Calculated properties

[HSE06+D3(BJ)] BiSb3S4Te2 in Pm: ΔH_f = -0.2 eV atom⁻¹
[r²SCAN] CuAl in Pm-3m, biaxial ε_∥ = +2.4%, (001) plane (remark: without LO-TO splitting): highest Γ-point phonon frequency = 263 cm^-1
[GGA-PBEsol] SrNbSbO6 in P312: κ_l,avg (300 K) = 4.212 W m-1 K-1, in-plane (⊥ c) lattice thermal conductivity at 300 K = 4.855 W m-1 K-1, c-axis phonon thermal conductivity κ_ph at T = 300 K = 2.925 W m-1 K-1, isotropic average of the lattice thermal conductivity tensor at 300 K in the absence of isotopic disorder = 4.218 W m-1 K-1
[GGA-PBEsol] Li2CaOSe in P4/mmm: Debye temperature (elastic) = 504.8 K
[r²SCAN+D3(BJ)] BeHgZn2S4 in I-42m: minimum optical phonon frequency ω_min at the Γ point (imaginary modes negative) = 60.57 cm^-1, mean high-frequency relative permittivity = 6.051, static refractive index n(0) averaged over directions = 2.460, birefringence (n_e − n_o) = -0.102
[GGA-PBEsol] Hg2STe in R3m: DOS within ~0.2 eV of E_F = 0.086 states/eV per atom
[r²SCAN+SOC] Cu3Ir4Pb2 in P-3m1: DOS within ~0.2 eV of E_F = 0.459 states/eV per atom
[MACE-MPA-0 (machine-learned potential)] Ti2NSb in R3m: mean atomic volume = 14 Å3/atom
[GGA-PBEsol] Cs5AuCl4 in I4/mmm: minimum optical phonon frequency ω_min at the Γ point (imaginary modes negative) = 14.66 cm^-1, mean high-frequency relative permittivity = 2.825, static refractive index n(0) averaged over directions = 1.681, birefringence (n_e − n_o) = -0.042
[PET-OMAD-S (machine-learned potential)] NbWVC3 in Cm: ΔH_f = -0.3 eV atom⁻¹
[LAK] Li3IrO4 in Cmmm (remark: not the ground state): maximum local spin moment = 1.184 μB
[PET-OMAD-S (machine-learned potential)] half-Heusler HfPtGe in F-43m: minimum optical phonon frequency ω_min at the Γ point (imaginary modes negative) = 169.5 cm^-1, κ_l,avg (300 K) = 17.37 W m-1 K-1, isotropic average of the lattice thermal conductivity tensor at 300 K in the absence of isotopic disorder = 17.74 W m-1 K-1
[GGA-PBEsol] ScAgOSe in P4/nmm: mean atomic volume = 16 Å3/atom
[GGA-PBEsol] Ag2ZnSiS4 in Pc, -2% uniaxial strain along [001]: energy relative to the unstrained structure = 1.423 meV atom⁻¹, uniaxial stress (tension positive) = -1.103 GPa
[mBEEF] Na2La2Se3S in Cm: excess enthalpy over a mechanical mixture of R-3m NaLaSe2 and R-3m NaLaS2 = 3.510 meV atom⁻¹
[r²SCAN] CdHgTe2 in Pmc2_1: mean atomic volume = 35 Å3/atom
[rVV10] Zr2S2SeTe in P3m1, keeping the Pt2S2SeTe lattice (remark: without LO-TO splitting): highest Γ-point phonon frequency = 338 cm^-1
[GGA-PBEsol] Rb2Li2TeSe in Imma, +2% strain along [001], no Poisson relaxation (remark: without LO-TO splitting): highest Γ-point phonon frequency = 337 cm^-1
[GGA-PBEsol] Cd3Mg2Se5 in R3m, +2.4% shear deformation between [1-100] and [11-20]: minimum optical phonon frequency ω_min at the Γ point (imaginary modes negative) = 24.98 cm^-1
[rVV10] LaFClI in R3m (remark: doubtful): electron band mass = 3.86 m_0
[r²SCAN] Ta3Rh5 in Cmmm, -0.8% biaxial strain in the (001) plane: minimum optical phonon frequency ω_min at the Γ point (imaginary modes negative) = 101.3 cm^-1
[PET-OMat-S+D3(BJ) (machine-learned potential)] BaS3 (barium trisulfide) in Aea2: minimum optical phonon frequency ω_min at the Γ point (imaginary modes negative) = 58.74 cm^-1
[r²SCAN] RbSnH in P21/m: ΔH_f = -0.3 eV atom⁻¹
[HSE] Sr3CaO4 in Cmmm: m_h* (harmonic average over directions) = 0.863 m_0
[SevenNet-0 (machine-learned potential)] Ca3ZnAl3Cd2 in P-62m (remark: doubtful: it relaxed to a cell whose proportions differ from the given one's by over 8%): G_VRH = 16.90 GPa, Young's modulus (Voigt–Reuss–Hill average) = 44.98 GPa, elastic stiffness c11 = 64.85 GPa, elastic stiffness c12 = 32.93 GPa, elastic stiffness c13 = 35.01 GPa, elastic stiffness c33 = 63.05 GPa
[SevenNet-l3i5 (machine-learned potential)] CdIn2GeSbAs3 in Cm, -1.5% uniaxial strain along [010]: energy relative to the unstrained structure = 1.035 meV atom⁻¹, uniaxial stress (tension positive) = -0.746 GPa
[MACE-MPA-0 (machine-learned potential)] Zn2Hg3STe4 in Cm: ΔH_f = -0.3 eV atom⁻¹
[GGA-PBEsol] NbW2Mo2C5 in P3m1: minimum optical phonon frequency ω_min at the Γ point (imaginary modes negative) = 94.62 cm^-1, phonon-limited in-plane resistivity ρ_ab at 300 K = 15.31 μΩ·cm, c-axis ρ_e-ph at 300 K = 52.07 μΩ·cm, λ_e-ph = 0.298, electron mean free path at 300 K = 9.944 nm
[GGA-PBEsol] Ga3SbNAs3 in Pmm2: DOS within ~0.2 eV of E_F = 0.458 states/eV per atom
[GGA-PBEsol] CsSnGaF6 in P1: ΔH_f = -2.6 eV atom⁻¹
[r²SCAN] monoclinic copper germanium sulphide, biaxial ε_∥ = -1.5%, (001) plane: energy relative to the unstrained structure = 4.453 meV atom⁻¹, average in-plane stress (tensile positive) = -2.643 GPa
[AM05] MnCoNi4 in Pmmm: DOS within ~0.4 eV of E_F = 1.419 states/eV per atom, spin polarisation in the vicinity of the Fermi level = -23.35 %, maximum local spin moment = 3.005 μB